| Crystal | Symmetry | System | Theory | Result |
|---|---|---|---|---|
| tetragonal CuSnAs$_2$ | I$\bar{4}$2d | - | DFT (r2SCAN) | interband ε2 (3 eV) 9.4; interband ε2 (5 eV) 9.3 |
| tetragonal Hf$_5$Mn$_4$Pt | P4/mmm | - | DFT (r2SCAN) | net moment 0.00 μB/atom |
| trigonal CeThIr$_2$P$_2$ | P$\bar{3}$m1 | - | DFT (r2SCAN) | electrons per atom (filled shells, Ce 5d) 2.3; band centre from the Fermi level (filled shells, Ce 5d) -3.18 eV; electrons per atom (filled shells, Ce 4f) 1.1; band centre from the Fermi level (filled shells, Ce 4f) -0.81 eV; electrons per atom (filled shells, Th 6d) 2.6; band centre from the Fermi level (filled shells, Th 6d) -3.28 eV |
| monoclinic ScPd$_2$Cu$_3$ | C2/c | - | DFT (r2SCAN) | resistivity times mean free path along worst axis 20.7 ×10⁻¹⁶ Ω m² |
| orthorhombic NiPd$_6$Al$_2$ | Fmmm | - | DFT (r2SCAN) | bulk modulus 171 GPa |
| orthorhombic FrHCl$_2$ | Immm | - | r²SCAN+rVV10 | field gradient Vzz (Cl) 13.2 ×10²¹ V/m²; field gradient's asymmetry (Cl) 0.03; quadrupole coupling size (Cl) 26.0 MHz; highest NQR line (Cl) 13.0 MHz |
| hexagonal H (hydrogen) | P6$_3$/mmc | - | r²SCAN+rVV10 | field gradient Vzz (H) 3.29 ×10²¹ V/m²; field gradient's asymmetry (H) 0.00; quadrupole coupling size (H) 0.227 MHz; highest NQR line (H) 0.170 MHz |
| tetragonal Ba$_2$RuZnN | P4/mmm | - | r²SCAN+rVV10 | shear modulus 30.6 GPa; Young's modulus 78.9 GPa; Poisson ratio 0.29; density 6.10 g/cm³; hydrostatic bulk modulus 55.6 GPa; universal anisotropy index 3.8 |
| tetragonal ZrTi$_2$Ru$_3$ | P4/mmm | - | DFT (r2SCAN) | interband ε2 (3 eV) 28; interband ε2 (5 eV) 16 |
| orthorhombic GdThAu$_2$ | Pmn2$_1$ | Mössbauer signal from 155Gd nuclei | DFT (r2SCAN) | isomer shift against a source in SmPd3 (Gd) 0.26 mm/s; quadrupole coupling (Gd) 3.30 mm/s; field gradient Vzz (Gd) 7.50 ×10²¹ V/m²; field gradient's asymmetry (Gd) 0.42 |
| monoclinic Rb$_2$NaTiBr$_6$ | C2/m | - | r²SCAN+U+rVV10 shifted to the HSE06 gap | refractive index at 589 nm (along b) 1.84; refractive index at 589 nm (at 64° from a) 1.86; refractive index at 589 nm (at 19° from c) 1.88 |
| hexagonal AlTi$_2$V$_2$N$_3$ | P6$_3$/mmc | - | DFT (r2SCAN) | plasma frequency 1.74 eV; rms Fermi velocity 2.19 ×10⁵ m/s; resistivity times mean free path 40.0 ×10⁻¹⁶ Ω m²; lowest plasma frequency 1.01 eV; highest plasma frequency 2.01 eV; resistivity times mean free path along best axis 31.2 ×10⁻¹⁶ Ω m² |
| orthorhombic Y$_3$MgAu$_3$In$_2$ | Amm2 | - | DFT (r2SCAN) | interband ε2 (3 eV) 14; interband ε2 (5 eV) 6.8 |
| orthorhombic LaMgInTe$_3$ | Cmcm | - | r²SCAN+rVV10 | energy of formation -1.10 eV/atom |
| monoclinic Cs$_2$NaAsS$_4$ | C2/m | - | r²SCAN+rVV10 | nearest neighbours (As–S) 2.15 Å; nearest neighbours (Na–S) 2.75 Å; nearest neighbours (Cs–S) 3.50 Å |
| orthorhombic CaAg$_7$Al$_5$ | Imm2 | - | DFT (r2SCAN) | states at the Fermi level per eV per atom of its element (Ca 3d) 0.52; states at the Fermi level per eV per atom of its element (Ag 4d) 0.048; states at the Fermi level per eV per atom of its element (Al 3p) 0.30 |
| Na3V(SO4)3 | P-1 | - | r²SCAN+U | gap slope with pressure 14.8 meV/GPa; computed gap slope with log volume -0.63 eV; computed least direct gap slope with log volume -0.63 eV; log moment slope with log volume 0.01; hydrostatic bulk modulus 42.7 GPa |
| monoclinic Cs$_2$TlPb$_2$F$_7$ | C2/m | - | DFT (r2SCAN) | mean electron mass 1.20 m_e |
| hexagonal Zr$_2$CuGa$_3$ | P6$_3$/mmc | - | DFT (r2SCAN) | net moment 0.20 μB/atom |
| tetragonal Ba$_2$RhAuN | P4/mmm | - | r²SCAN+rVV10 | interband ε2 (3 eV) 6.1; interband ε2 (5 eV) 5.8 |
| Ti8FeAu3 | P4/mmm | - | DFT (r2SCAN) | plasma frequency 3.15 eV; rms Fermi velocity 3.67 ×10⁵ m/s; resistivity times mean free path 19.8 ×10⁻¹⁶ Ω m²; lowest plasma frequency 2.09 eV; highest plasma frequency 3.57 eV; resistivity times mean free path along best axis 15.4 ×10⁻¹⁶ Ω m² |
| Ag4BiP10 | R3m | - | DFT (r2SCAN) | mean Bader charge (Ag) 0.14 e; mean Bader charge (Bi) 0.61 e; mean Bader charge (P) -0.12 e |
| CsPuCl4 | P21/c | - | r²SCAN+rVV10 shifted to the HSE06 gap | refractive index at long wavelengths 1.68; electronic permittivity 2.81; refractive index at 589 nm 1.70; birefringence at long wavelengths 0.044; birefringence at 589 nm 0.044; Abbe number 39 |
| monoclinic AgW$_2$O$_2$F$_9$ | P2/c | - | r²SCAN+rVV10 | energy above hull 0.0 meV/atom; cohesive energy 4.99 eV/atom; density 6.10 g/cm³; formation energy with spin-orbit coupling -2.581 eV/atom |